First-principles data

Compound & System & Method & Remark & 0 K thermochemical threshold energy [eV] \\
\hline
electron-induced breakup of a free Zn(NCO) molecule into atomic zinc, the NCO⁺ cation and 2 outgoing electrons & - & PBE0-D3(BJ)//ωB97X-D3(BJ) & not checked against measurements & 13.72 \\
gas-phase dissociative ionization e⁻ + InHMe2 → InHMe⁺ + CH3 + 2 e⁻ & - & CCSD(T)//ωB97X-D3(BJ) & not checked against measurements & 8.97 \\
the gas-phase dissociative ionization e⁻ + RhF2 → RhF + F⁺ + 2 e⁻ & - & ωB97M-V//ωB97X-D3(BJ) & not checked against measurements & 21.74 \\
gas-phase dissociative electron attachment e⁻ + SiCl3(OPh) → SiCl3⁻ + OPh & - & B2GP-PLYP-D3(BJ)//ωB97X-D3(BJ) & not checked against measurements; spin-contaminated & 1.53 \\
the gas-phase dissociative electron attachment e⁻ + ZnCl(OiPr) → Zn(OiPr)⁻ + Cl & - & ωB97M-V//ωB97X-D3(BJ) & not checked against measurements & 2.77 \\
gas-phase dissociative ionization e⁻ + IrCp(C2Me2) → IrCp⁺ + MeC≡CMe + 2 e⁻ & C2Me2: 2-butyne & r²SCAN-D4//ωB97X-D3(BJ) & not checked against measurements & 11.07 \\
gas-phase dissociative electron attachment e⁻ + InMe2(SMe) → InMe2 + SMe⁻ & - & PBE0-D3(BJ)//ωB97X-D3(BJ) & not checked against measurements & 1.37 \\
gas-phase dissociative ionization e⁻ + ZrCp(OH)3 → ZrCp(OH)2 + OH⁺ + 2 e⁻ & - & PBE0-D3(BJ)//ωB97X-D3(BJ) & not checked against measurements & 17.84 \\
the gas-phase dissociative ionization e⁻ + AlCl(NHtBu) → Al(NHtBu) + Cl⁺ + 2 e⁻ & - & B2GP-PLYP-D3(BJ)//ωB97X-D3(BJ) & not checked against measurements & 16.24 \\
gas-phase dissociative ionization e⁻ + TiCl2(OtBu) → TiCl(OtBu) + Cl⁺ + 2 e⁻ & - & PBE0-D3(BJ)//ωB97X-D3(BJ) & not checked against measurements & 17.71 \\
gas-phase dissociative ionization e⁻ + HfF2(NMe2)2 → HfF2(NMe2)⁺ + NMe2 + 2 e⁻ & - & r²SCAN-D4//ωB97X-D3(BJ) & not checked against measurements & 10.64 \\
electron-impact ion-pair formation from gas-phase MoOCl(OH) giving MoO(OH)⁺ and Cl⁻ & - & CCSD(T)//ωB97X-D3(BJ) & not checked against measurements; some of this molecule's thresholds have a large triples correction & 8.74 \\
gas-phase ion-pair formation e⁻ + PH2(NEtMe) → PH2⁻ + NEtMe⁺ (rearranged) + e⁻ & - & r²SCAN-D4//ωB97X-D3(BJ) & not checked against measurements & 6.69 \\
electron-impact ion-pair formation from gas-phase HfHF₂ giving HfF₂⁺ and H⁻ & - & r²SCAN-D4//ωB97X-D3(BJ) & not checked against measurements & 9.94 \\
gas-phase dissociative ionization e⁻ + TiCp(OMe) → TiCp⁺ + OCH3 + 2 e⁻ & - & B2GP-PLYP-D3(BJ)//ωB97X-D3(BJ) & not checked against measurements & 10.61 \\
gas-phase dissociative electron attachment e⁻ + HNMe2 → CH2NHMe⁻ + H & parent molecule: dimethylamine & PBE0-D3(BJ)//ωB97X-D3(BJ) & not checked against measurements & 4.38 \\